Computed values

Crystal  Symmetry  System  Functional  Remark  Result
Sc$_3$GaO  P6$_3$/mmc, No. 194  -  OFR2  -  near-Fermi-level density of states (DOS, window half-width ≈ 0.4 eV) 0.793 states/eV per atom
tungsten diarsenide  C2/m, No. 12  Au$_{W}$, 1 in 12  HSE06  -  near-Fermi-level density of states (DOS, window half-width ≈ 0.4 eV) 0.325 states/eV per atom
Zr$_2$Ti$_2$Zn$_2$GaSi  C222, No. 21  -  AM05  -  near-Fermi-level density of states (DOS, window half-width ≈ 0.4 eV) 0.710 states/eV per atom
L10 VIr  P4/mmm, No. 123  Pd$_{V}$, 1 in 16  rVV10  -  near-Fermi-level density of states (DOS, window half-width ≈ 0.4 eV) 1.035 states/eV per atom; spin polarization P close to the Fermi level -1.30 %; total magnetization of the cell 1.581 Bohr magnetons; maximum site-projected spin moment 0.568 Bohr magnetons
Sc$_2$Pd$_9$Te  P4/mmm, No. 123  Pt$_{Pd}$ (site 4 of 4), 5.56% Pt  r²SCAN  doubtful  near-Fermi-level density of states (DOS, window half-width ≈ 0.4 eV) 0.563 states/eV per atom
BaMgPt2Zn  I-4m2  Au substituting for Pt, 1 in 10  HSE03  -  near-Fermi-level density of states (DOS, window half-width ≈ 0.4 eV) 0.324 states/eV per atom
6R-TaSe2  R3m  Pd substituting for Ta (site 2 of 2), 1 in 8  r2SCAN+D3(BJ)  -  near-Fermi-level density of states (DOS, window half-width ≈ 0.4 eV) 0.335 states/eV per atom
TiNbWN$_3$  P3m1, No. 156  -  HSE06  -  near-Fermi-level density of states (DOS, window half-width ≈ 0.4 eV) 0.182 states/eV per atom